Calculations on a Zn atom (bonded to 4 O; 3.90 Å from the defect) at interstitial H (charge -1; as a hydroxyl; nearest metals Ga at 2.4 Å, In at 2.7 Å, Ga at 2.8 Å, Ga at 3.0 Å and Ga at 3.0 Å) in a-InGaZnO (In:Ga:Zn = 3:2:1) with DFT-r2SCAN (remark: such values missed their lab check; a learned potential made the glass; metals trap two of the electrons, and in HSE06 such forms are almost never as stable as charge +1) yield a nuclear quadrupole coupling constant C_Q of ⁶⁷Zn of -23.3 MHz and a η (EFG) of 0.45.

With r2SCAN+rVV10//rev-vdW-DF2, we obtain for the reaction MoF6* → MoF5* + F* on Mo(110) precovered with 10.7 F per nm² (1.12 nm² cell) (remark: the same calculation in rev-vdW-DF2 missed its lab check on clean surfaces' barriers; the layer rearranges into a higher form than its reference, and a lower one may exist; an adsorbed state may be short-lived; it may split as it lands; the layer has a lower arrangement that the search missed; DFT didn't follow the whole path) an Ea,rev (from separately adsorbed products) of 1.45 eV.